| Crystal | Case | Theory | Remark | Standard deviation of the whole ESR pattern from In, Ga and H hyperfine splittings [mT] | Standard deviation of the whole ESR pattern from In, Ga and H hyperfine splittings (without the nucleus that adds most) [mT] | Participation ratio of the spin (as a share of a cell of about 170 atoms) |
|---|---|---|---|---|---|---|
| amorphous InGaZnO4 (cooled at 270 K/ps) | O vacancy holding one H (charge 0; as H on metal; the missing O was bonded to 2 In and 1 Zn; nearest metals In at 1.8 Å, In at 2.0 Å, In at 2.6 Å, Ga at 3.2 Å and Ga at 3.3 Å) | DFT (r2SCAN) | not checked against measurements; a learned potential made the glass; this form is never the stable one in HSE06 | 437.0 | 54.1 | 0.039 |